Compound  Symmetry  Case  Functional  Remark  Result
MgIr₂S₄  Fd3̄m, #227  -  r2SCAN  -  volume 19 Å³ per atom
Co₃Ni₄Ga₅  Pmm2, #25  -  r2SCAN  -  ρ 8.92 g cm⁻³; E_hull (compound itself excluded from the hull) 51 meV per atom; atomisation energy per atom 4.18 eV atom⁻¹; total DOS at the Fermi energy 0.47 per eV per atom
TiMoN2  P63/mmc  -  r2SCAN  -  ρ 7.27 g cm⁻³; atomisation energy per atom 6.09 eV atom⁻¹; total DOS at the Fermi energy 0.434 per eV per atom
Hf₃TaWSi₃N  P3̄1m, #162  -  r2SCAN  -  bulk elastic modulus 214 GPa
Ag₂CdSiTe₃S  Cm, #8  (221) slab  r2SCAN+rVV10  a learned potential puts a cut that couldn't be used 0.07 J/m² lower  EA (semi-local DFT) 4.34 eV; ionization potential (semilocal DFT) 5.16 eV
MgPt₂Al₂  I4/mmm, #139  (001) slab, slab: large  r2SCAN  -  ΔE_CO* (r2SCAN) -1.40 eV
As₂Te₂S  R3̄m, #166  -  an optimally tuned hybrid (PBE-based, with a spin-orbit correction)  -  computed lowest direct band gap minus fundamental band gap from the optimally tuned hybrid 0.04 eV
Sb₂Te  P3̄m1, #164  -  r2SCAN+D4  -  ρ 6.47 g cm⁻³; E_hull (compound itself excluded from the hull) 23 meV per atom; total DOS at the Fermi energy 0.20 per eV per atom
LaMg₂TaN₄  I4̄2m, #121  -  r2SCAN  -  volume 14 Å³ per atom
RbScTe₂O₈  P2/c, #13  -  G0W0 from r2SCAN  -  bandgap calculated with G0W0 4.03 eV
Fe₆Ru₇Ga  R3̄, #148  -  r2SCAN  -  modulus of rigidity 115 GPa; Young's modulus of elasticity 296 GPa
BiGaSe₃  Ama2, #40  -  r2SCAN+rVV10  -  net magnetization 0.0 μ_B/atom